[r²SCAN+rVV10] substrate-free ZrO2 film with a thickness of 3 cation layers, cut parallel to the (111) plane of the polar Pca21 crystal, c-axis polarization, per 46 Å² cell: 1 extra F⁻ on the positive side, 1 F in place of O on the negative side (remark: not checked against measurements; the k-mesh can miss a band edge): depth of the bulk conduction band minimum below the vacuum level of the positive polar face = 3.20 eV, EA (bulk band edge, negative polar face) = 2.88 eV
[one-shot HSE06 on r²SCAN+rVV10 orbitals and geometries] unsupported (001) nanosheet comprising 6 cationic layers of t-HfO2 (P42/nmc), indices based on a 3.6 × 3.6 × 5.2 Å unit cell, 2×1 in-plane supercell, no adsorbates (remark: not checked against measurements; it may have no barrier to the lower form; only metastable; the k-mesh can miss a band edge): E_vac − E_CBM(bulk) averaged over both faces = 2.67 eV
[r²SCAN+rVV10] M-phase (P21/c) Hf0.5Zr0.5O2 (011) film with 6 layers of metal ions and vacuum on both sides, layered order with Hf and Zr each on every other plane, no surface passivation (remark: not checked against measurements; the k-mesh can miss a band edge): E_vac − E_CBM(bulk) averaged over both faces = 2.04 eV